* rock-salt SnAs, (001) surface plane, 11.4 Å film: DFT (PBEsol) (remark: doubtful) density of states within about 0.2 eV of the Fermi energy 0.463 states/eV per atom
* HFeSe2 (space group Pnma, No. 62), (100) surface plane, 17.9 Å film: DFT (PBEsol) (remark: doubtful) γ_surf 0.56 J m⁻²
* ZrTiSeS3 (space group Amm2): DFT (PBEsol) heat of formation -1.27 eV atom⁻¹
* calcite-type MgCO3, neutral C vacancy (V_C), 40-atom cell: DFT (PBE) average nearest-neighbor outward relaxation at the defect site -0.008 Å, largest atomic shift in the host crystal 0.047 Å